Simulation summary

In-substituted SrHfO3 perovskite (2 In replacing Hf, 1 O vacancy, 8-f.u. cell), lowest-energy configuration found, zero stress, space group Pm, pseudocubic axes a ≤ b ≤ c, single-domain response at 0 K and constant strain by r2SCAN+rVV10 with PBEsol's Born charges and ε∞ (remark: this method missed its lab check) => lowest principal static dielectric constant 20.9, intermediate principal static relative permittivity 24.5, largest principal static dielectric constant 25.3
W-substituted BaTiO3 perovskite (1 W replacing Ti, 1 Ba vacancy, 8-f.u. cell), lowest-energy configuration located, stress-free, space-group symmetry R3m, a_pc ≤ b_pc ≤ c_pc, clamped single domain at 0 K by GGA-PBEsol (remark: the same calculation in r2SCAN+rVV10 missed its lab check; the cell is polar, so this may be a frozen ferroelectric's response) => lowest principal static dielectric constant 90.0, intermediate principal static relative permittivity 116, largest principal static dielectric constant 116
perovskite-phase KTaO3, (110) film at -2% biaxial strain, space group Cmmm, pseudocubic axes a ≤ b, single domain at 0 K and fixed strain by DFT-LDA (remark: the same calculation in r2SCAN+rVV10 missed its lab check; a very soft mode makes the permittivity uncertain normal to the film; functionals disagree on whether it's polar; the soft mode is very sensitive to the pseudopotentials) => lowest principal static dielectric constant 48.1, intermediate principal static relative permittivity 286, largest principal static dielectric constant 1110
Sc-substituted BaZrO3 perovskite (2 Sc replacing Zr, 1 O vacancy, 8-f.u. cell), lowest-energy configuration found, zero stress, Amm2, pseudocubic axes a ≤ b ≤ c, single domain at 0 K, clamped strain by GGA-PBEsol (remark: the same calculation in r2SCAN+rVV10 missed its lab check; functionals disagree on whether it's polar; its symmetry isn't settled) => lowest principal static dielectric constant 40.1, intermediate principal static relative permittivity 47.0, largest principal static dielectric constant 51.9
perovskite SrTiO3 with 6 Ca for Sr and 6 Hf for Ti in 8 formula units, one quasi-random cell, stress-free, space group P1, pseudocubic axes a ≤ b ≤ c, single domain at 0 K and fixed strain by DFT-LDA (remark: the same calculation in r2SCAN+rVV10 missed its lab check; the perovskite cell's tilts and polarity may come from its cation order; the cell is polar, so this may be a frozen ferroelectric's response; omits the quantum motion that keeps real SrTiO3 non-polar) => lowest principal static dielectric constant 27.1, intermediate principal static relative permittivity 35.0, largest principal static dielectric constant 55.5
phosphorus-doped TiO2 (anatase) with titanium vacancies (Ti sites per 12 f.u.: 4 substituted, 1 empty), space group P1, lowest-energy configuration sampled, fully relaxed at zero pressure, a ≤ b in the parent anatase frame, single domain, strain held fixed, 0 K by GGA-PBEsol (remark: the same calculation in r2SCAN+rVV10 missed its lab check; the anatase cell is partly reconstructed) => lowest principal static dielectric constant 16.2, intermediate principal static relative permittivity 19.8, largest principal static dielectric constant 29.2
rutile-based superlattice of TiO2 and ZrO2 layered parallel to the (101) plane, 1 and 3 cation planes in turn, stress-free, space group Pc, the ideal rutile cell's axes, single domain at 0 K and fixed strain by GGA-PBEsol (remark: the same calculation in r2SCAN+rVV10 missed its lab check; the cell is polar, so this may be a frozen ferroelectric's response; undoped rutile TiO2 comes out much too soft) => lowest principal static dielectric constant 34.4, intermediate principal static relative permittivity 41.9, largest principal static dielectric constant 45.9
perovskite-phase BaZrO3 with Zn occupying 1 of the Ba sites in 8 formula units, no residual stress, S.G. P1, a ≤ b ≤ c in the pseudocubic frame, single domain at 0 K under constant strain by GGA-PBEsol (remark: the same calculation in r2SCAN+rVV10 missed its lab check; the cell is polar, so this may be a frozen ferroelectric's response) => lowest principal static dielectric constant 34.6, intermediate principal static relative permittivity 36.9, largest principal static dielectric constant 43.3